crystal; system; functional; remark; result
clean (100) surface of TiN; "reaction [C6H5N]H* + Mn(iPr-amd)2 → [C6H5N]Mn(iPr-amd)* + HiPr-amd (Mn(iPr-amd)2 = bis(N,N'-diisopropylacetamidinato)manganese) at a full inhibitor layer of aniline (bound by aniline → C6H6N* + ½ H2; 4.5 per nm²), 10 Pa gas pressure, 1.78 nm² cell"; transition-state theory on rev-vdW-DF2//r2SCAN+rVV10; "not checked against measurements; a structure isn't fully relaxed; from a constrained structure, not a true saddle; the final products' energy is unknown; with estimated vibrations"; "log10 of the site-normalised net rate (s⁻¹) at 150 °C, parallel reactions not considered -63.3; log10 of the site-normalised net rate (s⁻¹) at 250 °C, parallel reactions not considered -52.2; log10 of the site-normalised net rate (s⁻¹) at 350 °C, parallel reactions not considered -44.5"
aminated monoclinic HfO2(001), with 3.8 bridging NH2 and 3.8 bridging OH per nm²; MoCl5 adsorbed, 1.06 nm² cell; rev-vdW-DF2//r2SCAN+rVV10; "not checked against measurements; the adsorbed molecule has a nearly broken bond; the slab has a lower form"; adsorption energy for molecular (undissociated) adsorption, negative if favorable -1.54 eV
amorphous SiO2 with 4.1 OH/nm²; "SiH2I2 adsorbed on a full inhibitor layer of (dimethylamino)trimethylsilane (bound by SiMe3(NMe2) + H* → SiC3H9* + C2H7N; 2.8 per nm²), supercell area of 1.45 nm²"; transition-state theory on optB88-vdW//r2SCAN+rVV10; "not checked against measurements; one patch of a glass that a learned potential made; the slab has a lower form; with estimated vibrations"; decadic logarithm of the molecular desorption rate constant in s⁻¹ at 250 °C 12.7
clean W(110); "reaction Ru(EtCp)2 → C14H17Ru* + H* (by C-H scission; Ru(EtCp)2 = bis(ethylcyclopentadienyl)ruthenium) at a full inhibitor layer of aniline (bound by aniline → C6H6N* + ½ H2; 2.7 per nm²), 10 Pa gas pressure, 1.48 nm² cell"; transition-state theory on rev-vdW-DF2//r2SCAN+rVV10; "not checked against measurements; assumes that the H is carried off; the inhibitors move aside, over an unknown barrier; with estimated vibrations"; "log10 of the site-normalised net rate (s⁻¹) at 150 °C, parallel reactions not considered -7.3; log10 of the site-normalised net rate (s⁻¹) at 250 °C, parallel reactions not considered -6.2; log10 of the site-normalised net rate (s⁻¹) at 350 °C, parallel reactions not considered -5.5"
clean Cu(111); "reaction Ru(chd)(CO)3 → Ru(chd)(CO)2* + CO* (Ru(chd)(CO)3 = tricarbonyl(1,3-cyclohexadiene)ruthenium) at a full inhibitor layer of acetylacetone (enol) (bound by Hacac → C5H7O2* + ½ H2; 2.7 per nm²), less one molecule per cell,, 10 Pa gas pressure, 1.48 nm² cell"; transition-state theory on r2SCAN+rVV10; "not checked against measurements; the inhibitors move aside, over an unknown barrier; with estimated vibrations"; "k_B T² d ln k/dT for the reaction from the adsorbed state at 250 °C 0.52 eV; log10 of the frequency factor for reaction of the adsorbed molecule in s⁻¹ at 250 °C 11.5; log10(k/s⁻¹) from the adsorbed state at 250 °C 6.5; log10 of the back-reaction rate constant in s⁻¹ at 250 °C 4.7; log10 of forward reaction events per site per second at 250 °C, disregarding the reverse reaction 4.1"
H-covered Ru(0001) (1 ML, fcc sites); "reaction Hf(NMe2)4 → HfC8H24N4(H)* (in which its N bonds to the surface's H, with what it took from the surface in brackets; Hf(NMe2)4 = tetrakis(dimethylamido)hafnium), supercell area of 1.01 nm²"; optB88-vdW//r2SCAN+rVV10; not checked against measurements; reaction energy with the products still adsorbed and the surface annealed, referenced to the separated reactants -1.60 eV